Calculations on Zn4CdSe4Te in R3m (+1% biaxial strain in the (0001) plane) with Stillinger-Weber (force field) yield a ΔE vs. the undeformed cell of 2.172 meV per atom and an average in-plane normal stress (+ tensile, − compressive) of 1.387 GPa.
Calculations on ScGe2 in Cmcm (-0.8% biaxial strain in the (001) plane) with PET-OMAD-S (machine-learned potential) yield a ΔE vs. the undeformed cell of 0.998 meV per atom and an average in-plane normal stress (+ tensile, − compressive) of -1.133 GPa.
Calculations on Al2BAs3 in Imm2 (+0.75% shear strain between [001] and [100]) with PET-MAD-S 1.6 (machine-learned potential) yield a ΔE vs. the undeformed cell of 0.292 meV per atom and a stress in shear of 0.586 GPa.
Calculations on tetragonal U3Si (+2.4% biaxial strain in the (100) plane, other dimensions held) with HSE06 yield a ΔE vs. the undeformed cell of 25.01 meV per atom and an average in-plane normal stress (+ tensile, − compressive) of 8.386 GPa.